Simulation summary

Compound, Symmetry, Case, Method, Remark, Work function [eV]
Mn3Co, -, "(0001) surface slab, about 8 Å thick", DFT (PBEsol), -, 5.13
MgPtIn, -, "(110) surface slab, about 11 Å thick, with Ga for the outermost In", HSE06 hybrid DFT, -, 3.82
(110) WRhPt surface, #107, 5.8 Å film, DFT-LDA, -, 5.13
(100) Ti3InN surface, #12, 4.4 Å film, r2SCAN+SOC, -, 3.86
(101) PdNi2Al3 surface, #123, 13.8 Å film, DFT (PBEsol), -, 4.45
PtV2Se6, C2/m, "sheet, 2 layers", rVV10, -, 5.46
Nb6WMo5, Immm, "(001) surface, 20.3 Å film", DFT (PBEsol), -, 4.57
Ta3Pt4, -, "(110) film, about 7 Å thick", EV93, -, 4.16
(110) NbWO4 surface, #109, 7.3 Å film, r2SCAN+rVV10, -, 4.89
(101) MoPt3Cu2 surface, #123, 10.7 Å film, r2SCAN+SOC, -, 5.05
(10-10) Sc3MnAl3Si2 surface, #189, 11.4 Å film, HSE06 hybrid DFT, not the ground state, 3.26
(001) Co2SnGe surface, #14, 8.1 Å film, DFT (PBEsol), -, 4.43
CaIr2B2, -, "(010) film, about 9 Å thick, with Mg for the outermost Ca", HSE06 hybrid DFT, -, 5.04
(110) WMoGe4 surface, #123, 7.0 Å film, HSEsol, -, 4.51
SrCaRhGa, R3m, "(11-20) surface, 4.3 Å film", HSE06 hybrid DFT, -, 2.62
Ti5In4, -, "(110) surface slab, about 7 Å thick, with Pb for the outermost In", r2SCAN meta-GGA, -, 4.23
(100) Zr2Rh2Au surface, #127, 3.7 Å film, optB86b-vdW, -, 4.22
TiCo2Si, -, "(110) surface slab, about 8 Å thick, with Rh for the outermost Co", r2SCAN meta-GGA, doubtful, 4.35
(110) TiTa4W5 surface, #123, 4.5 Å film, DFT (PBEsol), -, 4.69
(110) Sc4TiIr5 surface, #123, 6.5 Å film, HSE06 hybrid DFT, -, 4.29
VCuAl, -, "(001) surface slab, about 8 Å thick, with Ag for the outermost Cu", optB86b-vdW, -, 4.72
Ti6RuFe, -, "(100) surface slab, about 11 Å thick ({110} on the underlying tetragonal axes)", r2SCAN meta-GGA, -, 4.20
(11-20) TaWC2 surface, #187, 5.9 Å film, r2SCAN+SOC, -, 4.39
Sr2Ir, -, "(110) surface slab, about 8 Å thick, with Pt for the outermost Ir", HISS, -, 2.73